transition-state theory on HSE06-D3(BJ)//r²SCAN+rVV10 run on non-crystalline SiO2 with 4.1 surface OH groups per square nanometer, reaction O-H* + MoCl5 → O-MoCl4* + HCl at a full inhibitor layer of ethanol (bound by EtOH + OH* → C2H5O* + H2O; 3.4 per nm²), less one molecule per cell,, 10 Pa gas pressure, 1.45 nm² cell (remark: not checked against measurements; from a constrained structure, not a true saddle; one patch of a glass that a learned potential made; the slab has a lower form; with estimated vibrations) finished: log10 of the site-normalised net rate (s⁻¹) at 250 °C, parallel reactions not considered = 2.9, log10 of the site-normalised net rate (s⁻¹) at 400 °C, parallel reactions not considered = 2.1, log10 of the site-normalised net rate (s⁻¹) at 550 °C, parallel reactions not considered = 1.7
transition-state theory on r²SCAN+rVV10 run on clean (0001) surface of ruthenium, reaction HfCl4 → HfCl3* + Cl* at a full inhibitor layer of diethyl sulfide (bound by Et2S → C2H5S* + C2H5*; 2.5 per nm²), less one molecule per cell,, 10 Pa gas pressure, 1.57 nm² cell (remark: not checked against measurements; an unconfirmed saddle; the product can fall back, so it assumes a further step that takes 1 s; with estimated vibrations) finished: log10 of the site-normalised net rate (s⁻¹) at 150 °C, parallel reactions not considered = 1.1, log10 of the site-normalised net rate (s⁻¹) at 250 °C, parallel reactions not considered = 1.0, log10 of the site-normalised net rate (s⁻¹) at 350 °C, parallel reactions not considered = 0.9
transition-state theory on r²SCAN+rVV10 run on non-crystalline Al2O3 with 7.2 surface OH groups per square nanometer, reaction O-H* + Hf(NO3)4 → O-Hf(NO3)3* + HNO3, 10 Pa gas pressure, 1.11 nm² cell (remark: this method missed its lab check on sticking probabilities; includes a surface proton's move; one patch of a glass that a learned potential made; other bonds change too; the slab has a lower form) finished: log10 of the site-normalised net rate (s⁻¹) at 150 °C, parallel reactions not considered = -0.7, log10 of the site-normalised net rate (s⁻¹) at 250 °C, parallel reactions not considered = 2.4, log10 of the site-normalised net rate (s⁻¹) at 350 °C, parallel reactions not considered = 3.8, log10 of the site-normalised net rate (s⁻¹) at 450 °C, parallel reactions not considered = 3.9
transition-state theory on r²SCAN+rVV10 run on clean (110) surface of tungsten, reaction MoF6 → MoF5* + F* at a full inhibitor layer of 3-hexyne (bound by hexyne → C6H9* + ½ H2; 3.4 per nm²), less one molecule per cell,, 10 Pa gas pressure, 1.48 nm² cell (remark: not checked against measurements; an unconfirmed saddle; with estimated vibrations) finished: log10 of the site-normalised net rate (s⁻¹) at 250 °C, parallel reactions not considered = 4.2, log10 of the site-normalised net rate (s⁻¹) at 400 °C, parallel reactions not considered = 4.1, log10 of the site-normalised net rate (s⁻¹) at 550 °C, parallel reactions not considered = 4.1
transition-state theory on r²SCAN+rVV10 run on non-crystalline Si3N4 with 4.3 surface NH2 and 4.3 surface NH per square nanometer, reaction [C6H5S]* + MoCl5 → Cl* + [C6H5S]MoCl4 at a full inhibitor layer of benzenethiol (bound by PhSH + NH2* → C6H5S* + NH3; 3.4 per nm²), 10 Pa gas pressure, 1.16 nm² cell (remark: not checked against measurements; from a constrained structure, not a true saddle; its edge-sharing tetrahedra may be unusually reactive; one patch of a glass that a learned potential made; the slab has a lower form; with estimated vibrations) finished: log10 of the site-normalised net rate (s⁻¹) at 250 °C, parallel reactions not considered = -10.4, log10 of the site-normalised net rate (s⁻¹) at 400 °C, parallel reactions not considered = -8.5, log10 of the site-normalised net rate (s⁻¹) at 550 °C, parallel reactions not considered = -7.3
transition-state theory on optB88-vdW//r²SCAN+rVV10 run on clean (111) surface of copper, reaction [C2H3O2]* + Ru(dmbd)(CO)3 → [C2H3O2]Ru(dmbd)(CO)2* + CO (Ru(dmbd)(CO)3 = tricarbonyl(2,3-dimethylbutadiene)ruthenium) at a full inhibitor layer of acetic acid (bound by AcOH → C2H3O2* + ½ H2; 6.7 per nm²), less one molecule per cell,, 10 Pa gas pressure, 1.48 nm² cell (remark: not checked against measurements; an unconfirmed saddle; with estimated vibrations) finished: log10 of the site-normalised net rate (s⁻¹) at 150 °C, parallel reactions not considered = -19.3, log10 of the site-normalised net rate (s⁻¹) at 250 °C, parallel reactions not considered = -16.3, log10 of the site-normalised net rate (s⁻¹) at 350 °C, parallel reactions not considered = -14.2
transition-state theory on rev-vdW-DF2//r²SCAN+rVV10 run on Cu2O(100) with 5.6 bridging OH per 100 Å² (model for the native oxide on copper), reaction O-[C4H12NSi]* + HfCl4 → O-HfCl3* + [C4H12NSi]Cl at a full inhibitor layer of bis(dimethylamino)dimethylsilane (bound by SiMe2(NMe2)2 + H* → SiC4H12N* + C2H7N; 1.4 per nm²), less one molecule per cell,, 10 Pa gas pressure, 1.43 nm² cell (remark: not checked against measurements; with estimated vibrations) finished: log10 of the site-normalised net rate (s⁻¹) at 350 °C, parallel reactions not considered = -4.6
transition-state theory on rev-vdW-DF2//r²SCAN+rVV10 run on clean (110) surface of molybdenum, reaction GaMe3 → C3H8Ga* + H* (by C-H scission; GaMe3 = trimethylgallium), 10 Pa gas pressure, 1.12 nm² cell (remark: this method missed its lab check on sticking probabilities; a lower, reacted state exists; assumes that the H is carried off; with estimated vibrations) finished: log10 of the site-normalised net rate (s⁻¹) at 150 °C, parallel reactions not considered = 4.4, log10 of the site-normalised net rate (s⁻¹) at 250 °C, parallel reactions not considered = 4.3, log10 of the site-normalised net rate (s⁻¹) at 350 °C, parallel reactions not considered = 4.3, log10 of the site-normalised net rate (s⁻¹) at 450 °C, parallel reactions not considered = 4.3
transition-state theory on HSE06-D3(BJ)//r²SCAN+rVV10 run on amorphous HfO2 with 6.7 OH per nm², reaction O-H* + RuCpEt(CO)2 → O-Ru(C5H5)(CO)2* + C2H6 (RuCpEt(CO)2 = dicarbonyl(cyclopentadienyl)(ethyl)ruthenium), 1.19 nm² cell, gas at 10 Pa (remark: r2SCAN+rVV10 missed its lab check on sticking probabilities; one patch of a glass that a learned potential made; with estimated vibrations) finished: log10 of the site-normalised net rate (s⁻¹) at 150 °C, parallel reactions not considered = -9.0, log10 of the site-normalised net rate (s⁻¹) at 250 °C, parallel reactions not considered = -7.5, log10 of the site-normalised net rate (s⁻¹) at 350 °C, parallel reactions not considered = -6.6, log10 of the site-normalised net rate (s⁻¹) at 450 °C, parallel reactions not considered = -5.9
transition-state theory on r²SCAN+rVV10 run on bare TiN(100), reaction Mo(PhEt)2 → C16H19Mo* + H* (by C-H scission, on the surface's metal atoms; Mo(PhEt)2 = bis(ethylbenzene)molybdenum) at a full inhibitor layer of acetylacetone (enol) (bound by Hacac → C5H7O2* + ½ H2; 3.4 per nm²), less one molecule per cell,, 1.78 nm² cell, gas at 10 Pa (remark: not checked against measurements; a product has no bond to the surface, and might desorb; assumes that the H is carried off; its electronic state is in doubt; with estimated vibrations) finished: log10 of the site-normalised net rate (s⁻¹) at 150 °C, parallel reactions not considered = -16.1, log10 of the site-normalised net rate (s⁻¹) at 250 °C, parallel reactions not considered = -13.4, log10 of the site-normalised net rate (s⁻¹) at 350 °C, parallel reactions not considered = -11.5
transition-state theory on rev-vdW-DF2//r²SCAN+rVV10 run on non-crystalline TiO2 with 4.1 surface OH groups per square nanometer, reaction [C2H5O]* + Hf(NMe2)4 → NMe2* + [C2H5O]Hf(NMe2)3 (Hf(NMe2)4 = tetrakis(dimethylamido)hafnium) at a full inhibitor layer of ethanol (bound by EtOH + OH* → C2H5O* + H2O; 4.1 per nm²), 10 Pa gas pressure, 1.46 nm² cell (remark: not checked against measurements; no saddle was found; one patch of a glass that a learned potential made; the adsorbed product is only the whole precursor, with a bridging ligand; the products lie above the transition state; with estimated vibrations) finished: log10 of the site-normalised net rate (s⁻¹) at 150 °C, parallel reactions not considered = 3.9, log10 of the site-normalised net rate (s⁻¹) at 250 °C, parallel reactions not considered = 3.8, log10 of the site-normalised net rate (s⁻¹) at 350 °C, parallel reactions not considered = 3.6